[r²SCAN] LuPtGe3 [I4mm]: density = 10.22 g/cm³, mean distance to the nearest neighbour = 2.575 Å, lattice constant a = 4.424 Å, lattice constant c = 9.763 Å, mean distance from the Lu site to its 17 nearest neighbours = 3.331 Å
[PBEsol] Ba2Li [I4/mcm]: density = 3.305 g/cm³, mean distance to the nearest neighbour = 3.710 Å, lattice constant a = 8.882 Å, lattice constant c = 7.174 Å, mean distance from the Li site to its 10 nearest neighbours = 3.735 Å